First-principles data

formula	symmetry	theory	electron density-of-states effective mass [m0]	N$_{C}$ (300 K) [cm⁻³]	energy of the next same-spin conduction band above the lowest conduction band [eV]	m$_{dh}$* [m0]	N$_{V}$ (300 K) [cm⁻³]	VB1–VB2 splitting in the spin channel of the VBM [eV]
CsAgTcCl6	P-31c	r2SCAN+rVV10	11	9.1e+20	0.00	23	2.8e+21	0.00